PET-OMat-S (machine-learned potential) predicts that HfIrLiSn [F4̄3m] (remark: without LO-TO splitting) has a highest-frequency Γ mode without LO–TO splitting of 366 cm^-1.
HSE06 hybrid DFT gives Cu2GaAlSeS3 [P1] a highest phonon frequency at q = 0 for the cell used in the calculation of 433.8 cm^-1 and an alloy formation enthalpy from the I4̄ parent compounds Cu₂GaAlSe₄ and Cu₂GaAlS₄ of 5.430 meV per atom.